Crystal & Space group & Method & Result \\
\hline
Ba6Sr3Mg & P21/m & r²SCAN & mean Bader basin volume (Ba) 53.3 Å³; mean Bader basin volume (Sr) 60.5 Å³; mean Bader basin volume (Mg) 72.9 Å³ \\
La3ZnGe3 & Imm2, #44 & r²SCAN & mean Bader basin volume (La) 25.5 Å³; mean Bader basin volume (Zn) 19.5 Å³; mean Bader basin volume (Ge) 27.4 Å³ \\
B2 rubidium iodide & - & r²SCAN+rVV10 & mean Bader basin volume (Rb) 29.6 Å³; mean Bader basin volume (I) 53.8 Å³ \\
CaRh2In5 & Immm, #71 & r²SCAN & mean Bader basin volume (Ca) 16.4 Å³; mean Bader basin volume (Rh) 24.0 Å³; mean Bader basin volume (In) 23.1 Å³ \\